Simulation summary

formula	symmetry	functional	band center of the strongest IR absorption [cm-1]	integrated molar absorption coefficient of the strongest IR band [km/mol]	sum of IR intensities [km/mol]	highest infrared-active longitudinal optical mode frequency [cm-1]
ZnMnF4	Pnc2	r²SCAN+U and HSE06	331	294	1430	513
K2FeP2O7	P-42_1m	r²SCAN+U and HSE06	1046	1776	6577	1236
BaSrTiS4	P2_1/m	r²SCAN+rVV10 and r²SCAN	460	452	2283	505
CdBeO2	Pna21	DFT (r2SCAN)	715	584	2913	863